Calculated properties

Task: estimate the r2SCAN+rVV10 result for Ba4Hf3O10 (I4/mmm).
Answer: compression modulus 148 GPa

Task: estimate the r²SCAN result for hexagonal Pt3Pd3Mo (P63/m, No. 176).
Answer: compression modulus 240 GPa

Task: estimate the r²SCAN result for tetragonal Pd4Ni (I4/mmm, No. 139).
Answer: compression modulus 187 GPa

Task: estimate the r2SCAN+rVV10 result for monoclinic CdCu2SiTeS3 (Cm, No. 8).
Answer: compression modulus 75 GPa